r2SCAN+rVV10 predicts that the etch step (*O)2SiF2 + HCl(g) → (*O)SiClF2 + *OH (HCl breaking the Si-O back bond) on hydroxylated α-quartz SiO₂(0001) surface with a geminal silanol density of 9.7 OH/nm² (cell area 1.44 nm²) (remark: not checked against measurements) has a binding energy of the reactant on the surface before reaction (negative if bound) of -0.54 eV, a reaction energy relative to the separated reactants of 0.66 eV and a reaction energy ΔE = E(product) − E(separated reactants), most favorable site found of 0.14 eV. HSE06-D3(BJ)//r2SCAN+rVV10 with a CCSD(T) cluster correction gives the etch step (*Si)(*SiH)SiF2 + HF(g) → (*Si)SiF3 + *SiH2 (HF breaking the Si-Si chain bond; once the site has reacted with 1 HF) on H-terminated Si(110) (one H per surface Si atom) (in-plane cell area of 1.25 nm²) (remark: not checked against measurements) an initial-state adsorption energy Ead (negative for binding) of -0.23 eV and a product energy relative to the separated reactants of -0.64 eV.